Compound	Space group	Case	Functional	Remark	Result
K2CaC2O6	R-3m	+4.5% uniaxial strain along [1-100]	HSE06@PBE	-	calculated E_g (direct) 6.482 eV
Mg₃Zn₃Al₄N₈	C2, no. 5	-	mBJ	-	hole effective mass m_h* harmonically averaged over directions 1.267 m0
TaSbO₅	Cmcm, no. 63	-	DFT-PBEsol	-	volumetric mass density 4.992 g cm⁻³; average distance from each atom to its closest neighbor 1.888 angstrom; length of lattice vector a 7.441 angstrom; lattice parameter b 9.217 angstrom; average nearest-neighbor distance at the 5-coordinate Sb site 1.893 angstrom
MoW3S2Se6	-	sheet, +3% biaxial strain in its plane	PW91	doubtful	conduction band minimum below the vacuum level 4.08 eV